| Crystal | Method | Remark | Calculated Tauc gap [eV] | n at 633 nm |
|---|---|---|---|---|
| melt-quenched amorphous Si0.58B0.35Al0.07O1.79 | r2SCAN with HSE06's shift | a learned potential made the glass | 8.01 | 1.485 |